RhAuCu2 (P4/mmm), neutral Au vacancy (VAu), 32-atom simulation cell, with respect to the elemental phases / PBEsol / defect formation enthalpy ΔH_f 1.18 eV
PtPbAsO6 (P312), neutral O self-interstitial (O_i), 27-atom simulation cell, with respect to the elemental phases / SevenNet-l3i5 (machine-learned potential) / defect formation enthalpy ΔH_f 1.49 eV
Ir2ZnAl (P4/mmm), neutral Al-on-Zn antisite (AlZn), 32-atom simulation cell, with respect to the elemental phases / TM (remark: doubtful: it includes the strain energy of another functional's geometry) / defect formation enthalpy ΔH_f -1.65 eV
FeCo2PtNi4 (Pmmm), neutral Ni vacancy (next to 4 Co, 4 Fe and 4 Ni), 32-atom cell, from the pure elements / optB86b-vdW (remark: doubtful: it includes the strain energy of another functional's geometry) / defect formation enthalpy ΔH_f 2.12 eV
As2OS2 (P1), neutral As vacancy (VAs) (site 4 of 4), 30-atom simulation cell, with respect to the elemental phases / SevenNet-l3i5+D3(BJ) (machine-learned potential) / defect formation enthalpy ΔH_f 1.05 eV
ZrFe3Ge2 (P6_3/mmc), neutral Fe vacancy (VFe) (14-fold site), 36-atom simulation cell, with respect to the elemental phases / PBEsol / defect formation enthalpy ΔH_f 1.72 eV
Ca2Pt3InGa4 (P-4m2), neutral Ga vacancy (site 3 of 3), 30-atom cell, from the pure elements / r2SCAN+SOC (remark: doubtful: it includes the strain energy of another functional's geometry) / defect formation enthalpy ΔH_f 0.73 eV
LiLa2FeO6 (R-3), neutral La vacancy, 40-atom cell, from the pure elements / HSE06 (remark: not the ground state; doubtful: it includes the strain energy of another functional's geometry) / defect formation enthalpy ΔH_f 13.95 eV
CsLiCd3O4 (Cm), neutral Cd vacancy (site 3 of 3), 27-atom cell, from the pure elements / SCAN (remark: doubtful: it includes the strain energy of another functional's geometry) / defect formation enthalpy ΔH_f 4.36 eV
Zr2Ti2Se5Te3 (P1), neutral Ti vacancy (VTi), 36-atom simulation cell, with respect to the elemental phases / PET-MAD-S 1.6 (machine-learned potential) (remark: doubtful: it includes the strain energy of another functional's geometry) / defect formation enthalpy ΔH_f 5.05 eV
ZrPtSe2Te2 (P3m1), neutral Te vacancy (VTe) (site 4 of 4), 36-atom simulation cell, with respect to the elemental phases / r2SCAN+rVV10 / defect formation enthalpy ΔH_f 1.79 eV
rock-salt ZnO (Fm-3m), neutral O vacancy (VO), 32-atom simulation cell, Zn-rich chemical potentials / PBEsol / defect formation enthalpy ΔH_f 1.43 eV